Calculated properties

* gas-phase reaction HfF4(thf) → HfF4 + THF, thf: tetrahydrofuran: a collision-limit estimate on ωB97M-V//PBE0-D3(BJ) (remark: not checked against measurements) upper bound on log10(k∞/s⁻¹) at 200 °C 6.3, upper bound on log10(k∞/s⁻¹) at 300 °C 8.2, upper bound on log10(k∞/s⁻¹) at 400 °C 9.6
* second transition state in the aqueous cleavage of the Ge-Ge bond of GeF3-GeH3 (a cluster model of germanium) by OH⁻, 3 further explicit waters, etchant at 1 mol/L, associative path; at this point: Ge-O forms, Ge-Ge breaks and H transfer: B3LYP-D4/C-PCM interatomic distance r(Ge-Ge) for the bond to the departing group 3.546 Å, absolute value of the imaginary frequency 96 cm-1, internuclear distance of the nascent Ge–O bond 1.914 Å, entering group–reaction centre–leaving group angle 64 °
* AlH(CH3)2Cl* -> Al(CH3)2Cl* + H* on γ-TiAl(110) with Al termination: harmonic transition-state theory on r2SCAN+rVV10//rev-vdW-DF2 (remark: the same calculation in rev-vdW-DF2 missed its lab check on barriers; a bond is so stretched that an adsorbate may be little more than its pieces; the saddle has no imaginary mode on a rigid slab; the slab's lower magnetic state isn't used) log10 k_fwd (s⁻¹) at 200 °C 12.0, log10 k_fwd (s⁻¹) at 300 °C 12.0, log10 k_fwd (s⁻¹) at 400 °C 12.1
* β-Si3N4 (P63/m), Cd on Si's site, charge -2, atom: N with 2 Si at 1.63 to 1.64 Å and 1 Cd at 2.07 Å, 2.1 Å from the defect: HSE06 ΔSCF on r2SCAN geometries (remark: such values missed their lab check) ΔEB(N 1s) relative to the same site in the perfect lattice -2.65 eV, N 1s binding energy minus its site-averaged value in the defect-free lattice -2.55 eV
* nitrided SiO2/Si(001), O atom (bonded to 2 Si at 1.62 to 1.66 Å with an angle of 144°; 3.2 Å from the defect's centre; 1.7 Å into the amorphous SiO2 from the interface) at a Si dangling bond (backed by three Si, a model of the Pb1 centre) (charge -1; 0.3 Å into the Si from the interface) in a stack: PBEsol ΔSCF on HSE06 geometries (remark: atoms' shifts narrowly missed their lab check; one small model of the interface) XPS binding-energy shift of O 1s from the same atom's defect-free value -0.73 eV, initial-state part of the defect-induced O 1s BE shift (same atom, with vs. without the defect) -0.68 eV, core-hole screening contribution to the O 1s shift with respect to the same atom in the absence of the defect -0.05 eV
* Ca-substituted m-phase HfO2 (P21/c) with a Ca cation fraction of 9.38% and a compensating O-vacancy fraction of 4.69%, stress-free, Hf29Ca3O61 SQS supercell, one configuration: r2SCAN+rVV10 mass density 9.348 g/cc, effective IR-active phonon frequency 340 cm-1
* clean molybdenum (110) surface, MoO2Cl2 adsorbed on a full inhibitor layer of thiophene (bound by thiophene → C4H4S*; 2.6 per nm²), less one molecule per cell,, 10 Pa gas pressure, 1.54 nm² cell: transition-state theory on optB88-vdW//r2SCAN+rVV10 (remark: not checked against measurements; with estimated vibrations) log10 of the equilibrium fractional coverage of the molecular (non-dissociated) precursor state at 400 °C, ignoring its reactions 0.0
* amorphous InGaZnO4 of low density (4.75 g/cm³), Zn atom (bonded to 4 O; 3.57 Å from the defect) at an O vacancy (charge 0; the missing O was bonded to 3 In and 1 Ga; nearest metals In at 2.0 Å, Ga at 2.0 Å, In at 2.2 Å, In at 2.5 Å and Zn at 3.5 Å): r2SCAN meta-GGA (remark: such values missed their lab check; a learned potential made the glass; the sign means little, as η is near 1) nuclear quadrupole coupling constant C_Q of ⁶⁷Zn -20.2 MHz, electric-field-gradient (EFG) asymmetry η 0.99